At the DFT-PBEsol level, chalcopyrite copper indium diselenide (biaxially strained by +2.4% in the (100) plane, cell otherwise fixed) shows an average nearest-neighbor distance ⟨d_NN⟩ of 2.494 Å, a shortest bond length from Cu to its first coordination sphere of 2.441 Å and a d_max from Cu to its first coordination shell of 2.442 Å.
At the DFT (r2SCAN) level, AlCu2ScO4 (space group P-3m1, no. 164) (remark: doubtful) shows a m_h* (harmonic average over directions) of 1.378 mₑ.
At the DFT-PBE level, ordered Ba0.5Sr0.5TiO3 (space group R3m, no. 160) shows a cell volume per atom of 12.9 Å³ per atom.
According to PBE+U, VAg2O2F (space group P-1, no. 2) has a total magnetic moment per atom of 0.00 μ_B/atom.
At the DFT (LDA) level, CdBi2S4 (space group I-42d, no. 122) shows a computed band gap E_g of 0.90 eV.
At the DFT-PBEsol level, LuBiAl2O6 (space group P4/mmm) shows a mass density of 8.705 g/cm3, an average nearest-neighbor distance ⟨d_NN⟩ of 1.996 Å, a lattice parameter a of 3.705 Å, a c of 7.421 Å and a mean bond length between the Bi site and its 12 nearest neighbours of 2.652 Å.
According to DFT (LDA), ordered Si2.5Ge0.5P4 (space group Pm, no. 6) has a density of states N(E) averaged over approximately E_F ± 0.4 eV of 0.146 states/eV per atom.
According to r2SCAN+rVV10, yttrium zirconate pyrochlore (-1.6% isotropic strain within the (001) plane) (remark: doubtful) has a m_h* (harmonic average over directions) of 0.847 mₑ.
According to vdW-DF, SnTi2SrBa2O9 (space group Cmmm, no. 65) has a ΔE_f of -3.05 eV per atom.
At the HSE06@PBE level, Y3CF5 (space group P-62m, no. 189) (pressurized to 6 GPa) shows a computed band gap E_g of 1.88 eV.
At the PET-OMat-S (machine-learned potential) level, TiNbSi4 (space group F222) (-1.2% biaxial strain in the (010) plane) shows an energy relative to the unstrained structure of 5.601 meV per atom and an average in-plane stress (tensile positive) of -5.239 GPa.
According to DFT (r2SCAN), ordered Sn0.5Si0.5O2 (space group Pmma, no. 51) (pressurized to 6 GPa) has a d_max from O to its first coordination shell of 1.866 Å and a volume change of -4.715 %.